Calculated properties

| Formula | Space group | System | Method | Remark | Result | observed |
|---|---|---|---|---|---|---|
| aqueous conversion of [B(C6H4O2)(OH)2]⁻ (tetrahedral, singlet, ligand bound by 2 phenolic O) to [B(C6H5O2)(OH)3]⁻ (tetrahedral, singlet, ligand bound by 1 phenolic O, protonated at phenolic O) | - | balanced by liquid water; ligand, in any protonation state: catecholate | PBE0-D3(BJ)/SMD//B3LYP-D4 with no outer waters | not checked against measurements | standard Gibbs energy change at 25 °C 30.9 kJ/mol | - |
| gas-phase silylation Mo(CH2CHCH2)Cp(CO)2 + SiH4 → Mo(CH2CHCH2)(SiH3)(CO)2 + CpH | - | - | ωB97M-V//ωB97X-D3(BJ) | not checked against measurements; the saddle lies below the separated products | activation enthalpy at 298 K (from separated reactants, singlet path) 233.8 kJ/mol | - |
| 4H-SiC | P63mc | interstitial N next to interstitial O, 4H polytype, charge -1, on the C site with 4 Si at 1.88 to 1.90 Å, atom: C with 1 N at 1.42 Å, 1 O at 1.44 Å and 2 Si at 1.83 Å, 1.4 Å from the defect | r²SCAN | - | Bader charge of C (ground state) -0.45 e; change in the Bader charge of C (from the perfect crystal) 2.28 e | - |
| single Ti adatom on 1L-WSe$_{2}$ | - | unreacted with the surface | rev-vdW-DF2 | the same calculation in r2SCAN+rVV10 missed its lab check | binding energy against the free atom (positive if bound) 1.77 eV | - |
| the aqueous equilibrium [MoO2(C2HO4)2(H2O)2] ⇌ [MoO2(C2H2O4)(C2O4)(OH)]⁻ + H2O + H⁺ | - | ligand, in any protonation state: oxalate | LC-ωPBE-D3(BJ)/SMD//B3LYP-D4 with no outer waters and a literature proton hydration energy | the same calculation in ωB97M-V/SMD missed its lab check; the method's mean absolute error on like measurements is 4.1 log units | pKa at 25 °C -8.6 | - |
| gas-phase dissociation Ni(CNMe)⁻ → Ni⁻ + CNMe | - | CNMe: methyl isocyanide | ωB97M-V//ωB97X-D3(BJ) | not checked against measurements; unsure, as CCSD(T) disagrees; the double hybrid and the other functionals disagree; spin-contaminated | dissociation energy at 0 K 0.21 eV | - |
| aqueous [Zn(C2H4O7P2)(H2O)3]²⁻ | - | distorted trigonal bipyramidal, singlet, ligand bound by 2 phosphoryl O, protonated at alcohol O; ligand, in any protonation state: 1-hydroxyethane-1,1-diphosphonate | B3LYP-D4/C-PCM with no outer waters | - | highest harmonic wavenumber 3826 cm-1 | - |
| amorphous indium gallium zinc oxide with an atomic ratio of In:Ga:Zn = 2:1:1 | - | O atom (bonded to 2 In, 1 Ga and 1 Zn; 3.38 Å from the defect) at interstitial H (charge -1; as a hydroxyl; nearest metals In at 2.5 Å, In at 2.7 Å, Zn at 2.8 Å, Zn at 2.8 Å and In at 2.9 Å) | r²SCAN | not checked against measurements; a learned potential made the glass; the structure isn't a minimum in HSE06; metals trap two of the electrons, and in HSE06 such forms are almost never as stable as charge +1; includes a lasting rearrangement of the glass; without the cell's charged background, about 0.2 eV higher per unit of positive charge; with the core hole its sign may differ | initial-state O 1s binding-energy shift (relative to its element's mean in the defect-free film) 0.61 eV; initial-state O 1s binding-energy shift (relative to the same atom without the defect) 0.41 eV | - |
| F$_{2}$ adsorbed on θ-TaN(0001) whose next N layer is fully replaced by NH | - | coverage 1.12 per nm², reacted: split into 2 × F (on Ta), 1 F-F bond opened | vdW-DF2 | an idealized termination | shortest bond from adsorbate F to surface Ta 1.96 Å | - |
| gas-phase dissociative ionization e⁻ + n-C4H10 → CH3CHCH2CH3 + H⁺ + 2 e⁻ | - | parent molecule: butane | PBE0-D3(BJ)//ωB97X-D3(BJ) | - | thermochemical threshold energy at 0 K 17.61 eV | - |
| amorphous In2O3 | - | In atom (with a share of the trapped electrons; neighbours O at 2.10, 2.18, 2.19 and 2.25 Å; nearest metal In at 2.83 Å; 3.87 Å from the defect) at interstitial H (charge -1; as a hydroxyl; nearest metals In at 2.6 Å, In at 2.7 Å, In at 2.8 Å, In at 2.8 Å and In at 3.1 Å) | LAK on r2SCAN geometries | such values missed their lab check, which had only other elements; a learned potential made the glass; it may ionize in a larger cell; metals trap two of the electrons, and in HSE06 such forms are almost never as stable as charge +1; includes a lasting rearrangement of the glass | quadrupole coupling C_Q of ¹¹⁵In -209 MHz; field-gradient asymmetry η 0.72 | - |
| bare monoclinic HfO2(001) | - | etch step CHF3(g) → CHF2 (on 1 Hf and 1 O) + F (on 2 Hf) (CHF3 breaking its C-F bond), 1.06 nm² cell | r2SCAN+rVV10 | the surface is metastable, as it has a lower form | zero-point correction to the activation barrier (from the adsorbed state) -0.17 eV; zero-point correction to the transition-state energy (relative to the separated reactants) -0.15 eV; zero-point correction to the adsorption energy before reaction 0.03 eV; zero-point correction to the reaction energy (from the separated reactants to the product) 0.03 eV | - |
| HNEt2 adsorbed on TiN(111), with a full layer of NH in the places of the next N | - | coverage 1.08 per nm², intact | r2SCAN+rVV10 | not checked against measurements; an idealized termination | adsorption energy (negative if bound) -0.53 eV | - |
| Sn-doped, O-deficient polar orthorhombic Pca2_1 Hf$_{0.5}$Zr$_{0.5}$O$_{2}$ with Sn on 6.25% of cation sites and uncompensated vacancies on 1.56% of O sites | - | stress-free, one quasi-random Hf15Zr15Sn2O63 cell, single domain, axis 1 the long one and 3 along the polarization as counted from fluorite | HSE06 | not checked against measurements | elastic constant C44 87 GPa; elastic constant C55 74 GPa; elastic constant C66 114 GPa | - |
| amorphous indium gallium zinc oxide with an atomic ratio of In:Ga:Zn = 1:4:1 | - | Zn atom (bonded to 4 O; 2.91 Å from the defect) at an O vacancy holding one H (charge -1; as H on metal; the missing O was bonded to 1 In and 2 Ga; nearest metals Ga at 1.5 Å, In at 1.6 Å, Ga at 2.3 Å, Ga at 3.3 Å and Zn at 3.6 Å) | LAK on r2SCAN geometries | such values missed their lab check; a learned potential made the glass; metals trap two of the electrons, and in HSE06 such forms are almost never as stable as charge +1 | quadrupole coupling C_Q of ⁶⁷Zn -22.2 MHz | - |
| reaction cyclo[C(CF3)CHC(CF3)OSiO]* → SiOC(CF3)(CHC(CF3)(O))* on Rh(111) | - | - | rev-vdW-DF2 | - | O-Si distance in the transition state (breaking bond) 2.33 Å; magnitude of the transition state's imaginary frequency (rigid slab) 75 cm-1; net Bader charge on the adsorbate in the transition state 0.03 e; zero-point correction to the forward barrier -0.04 eV | - |
| H-transfer step from adsorbed HCO to the Mo(110) surface, HCO* → CO* + H* | - | - | RPBE//rev-vdW-DF2 | not checked against measurements | reaction energy (each species adsorbed separately) -0.27 eV | - |
| (775)-oriented Cu surface | #225 | unreconstructed, vicinal to (111) | RPBE on rescaled PBEsol geometries | not checked against measurements | surface energy 1.18 J/m² | Cu (Fm-3m): mean surface energy = 1.725 J/m² (crystal-vapour) |
| a Si dangling bond (backed by one Ge, one O and one Si) near the interface of HfO2/SiO2 on Si0.75Ge0.25(001) strained to Si | - | 0.6 Å into the Si0.75Ge0.25 from interface 1, the upper (001) face of Si0.75Ge0.25 against SiO2, total charge 0, reaction: Si-H + NH3 → Si-NH2 + H2 | r²SCAN | one path at one site in one model; an end point may not be fully relaxed; not checked against measurements | energy of the initial state relative to the neutral passivated site alone and NH3 in the gas -1.89 eV; energy of the transition state relative to the neutral passivated site alone and NH3 in the gas 1.81 eV | - |
| amorphous In-Ga oxide (In:Ga = 1:2) | - | O atom (bonded to 2 In and 1 Ga at 1.82 to 2.11 Å), defect-free, quenched sample 1 | r²SCAN | such values missed their lab check; a learned potential made the glass | quadrupole coupling C_Q of ¹⁷O 5.00 MHz; field-gradient asymmetry η 0.20 | - |
| W | #229 | Ga replacing W at the peak of the γ-surface path for a 1/2[1$\bar{1}$1] displacement on (110) | r²SCAN | - | Bader charge of Ga (on the site nearest the fault plane) -0.12 e; distance from Ga to its nearest atom (on the site nearest the fault plane) 2.731 Å; Bader charge of Ga (far from the fault) -0.04 e; distance from Ga to its nearest atom (far from the fault) 2.769 Å; relaxation volume (far from the fault) -1.3 Å³ | - |
| rutile SnO2 | P42/mnm | Fe on Sn's site, charge -1, spin 5/2, about D2h symmetry, nucleus: Sn with 6 O at 2.06 to 2.07 Å, 5.86 Å from the atom with the most spin, mean of 4 alike | DD-PBE0 on HSE06 geometries | - | net spin on the atom (in its Voronoi cell) 0.000 electrons | - |
| gaseous toluene | - | C atom (bonded to H and 2 C; the 3rd highest in binding energy of 3 such; one of 2 alike), isolated molecule | PBEsol ΔSCF on r2SCAN+rVV10 geometries | - | core-level C 1s binding energy (from the vacuum level, calibrated to one measured line) 290.12 eV; core-level C 1s binding-energy shift (relative to C bonded to 4 H in gaseous CH4) -0.72 eV | - |
| gas-phase EI fragmentation MoOClBr + e⁻ → [MoOBr]⁺ + Cl + 2e⁻ | - | - | r2SCAN-D4//ωB97X-D3(BJ) | not checked against measurements | thermochemical threshold energy at 0 K 12.70 eV | - |